At the RPBE level, the (001) surface of Ni6SnSb (space group Pmmn) (remark: on (001), next to Ni) shows a dissociative adsorption barrier of gas-phase H₂ (RPBE) of 0.10 eV, a ΔE‡(H₂* dissociation, RPBE) of 0.21 eV, a H₂ dissociation TS energy (RPBE) of 0.10 eV and a final-state energy EFS for H₂ dissociation (adjacent fragments, RPBE) of -0.81 eV.
According to RPBE, ScTiN₂(101̄4) surface (space group R3̄m) (remark: on (10−14), next to N and Sc) has a dissociative adsorption barrier of gas-phase H₂ (RPBE) of 0.82 eV, a H₂ dissociation TS energy (RPBE) of 0.82 eV and a final-state energy EFS for H₂ dissociation (adjacent fragments, RPBE) of 0.76 eV.